Calculated properties

- one adsorbed Cu atom at a step along the close-packed direction of Cu(100) with an alternating Cu–Ge edge: r²SCAN+rVV10 (remark: this method missed its lab check on barriers; the added element's arrangement is assumed) hopping barrier on the upper terrace 0.628 eV, hopping barrier along the step's foot 0.394 eV, barrier for descending the step by a hop, from its upper edge 0.791 eV, Ehrlich-Schwoebel barrier by a hop (descent saddle less terrace saddle) 0.275 eV, barrier for descending the step by exchange, from its upper edge 0.306 eV, Ehrlich-Schwoebel barrier by exchange (descent saddle less terrace saddle) -0.210 eV
- single Ni adatom at an A step (with a square microfacet) of Ru(0001): RPBE (remark: the same calculation in r2SCAN+rVV10 missed its lab check on barriers) hopping barrier on the upper terrace 0.271 eV, hopping barrier along the step's foot 0.686 eV, barrier for descending the step by a hop, from its upper edge 0.583 eV, Ehrlich-Schwoebel barrier by a hop (descent saddle less terrace saddle) 0.359 eV, barrier for descending the step by exchange, from its upper edge 0.828 eV, Ehrlich-Schwoebel barrier by exchange (descent saddle less terrace saddle) 0.604 eV
- a single Mo adatom at a close-packed step, with Ti in every second site of its edge, of Mo(110): RPBE (remark: the same calculation in r2SCAN+rVV10 missed its lab check on barriers; the adatom is metastable, as it's lower once it enters or rearranges the surface; the added element's arrangement is assumed) hopping barrier on the upper terrace 0.672 eV, hopping barrier along the step's foot 0.703 eV, barrier for descending the step by a hop, from its upper edge 2.103 eV, Ehrlich-Schwoebel barrier by a hop (descent saddle less terrace saddle) 1.625 eV, barrier for descending the step by exchange, from its upper edge 0.727 eV, Ehrlich-Schwoebel barrier by exchange (descent saddle less terrace saddle) 0.249 eV
- a single Cu adatom at a B step (with a triangular microfacet) of Al(111): PBEsol (remark: the same calculation in r2SCAN+rVV10 missed its lab check on barriers) hopping barrier on the upper terrace 0.028 eV, hopping barrier along the step's foot 0.454 eV, barrier for descending the step by a hop, from its upper edge 0.382 eV, Ehrlich-Schwoebel barrier by a hop (descent saddle less terrace saddle) 0.332 eV, barrier for descending the step by exchange, from its upper edge 0.007 eV, Ehrlich-Schwoebel barrier by exchange (descent saddle less terrace saddle) -0.043 eV